Simulation summary

## BN (F-43m), B on N's site, charge +1, spin 1/2, about Cs symmetry, nucleus: N with 4 B at 1.52 to 1.58 Å, 2.64 Å from the atom with the most spin, mean of 2 alike
PBEsol on HSE06 geometries results
remark: the ground state is unsure; the sign means little, as η is near 1
CQ(¹⁴N): 0.31 MHz

## gallium mononitride (GaN), Cd_Ga–Sn_Ga complex, charge +1, spin 1/2, about Cs symmetry, nucleus: N with 3 Ga at 1.95 Å and 1 Cd at 2.25 Å, with the most spin
r2SCAN on HSE06 geometries results
CQ(¹⁴N): 2.08 MHz
local spin population from Voronoi analysis: 0.375 electrons

## aluminium nitride (AlN), Hf_Al–O_N complex, charge -1, spin 1/2, about Cs symmetry, nucleus: N with 4 Al at 1.87 to 1.94 Å, 4.12 Å from the atom with the most spin, mean of 2 alike
r2SCAN on HSE06 geometries results
CQ(¹⁴N): -0.24 MHz
local spin population from Voronoi analysis: 0.017 electrons